Calculated properties

Within optB88-vdW, germanium monosulfide [P6<sub>3</sub>/mmc] (remark: doubtful: it includes the strain energy of another functional's geometry) is found to have an energy relative to the rocksalt structure of 88.27 meV/atom.

Within RPBE+D3, cesium chloride [F-43m] (remark: doubtful: it includes the strain energy of another functional's geometry) is found to have an energy relative to the rocksalt structure of 136.9 meV/atom.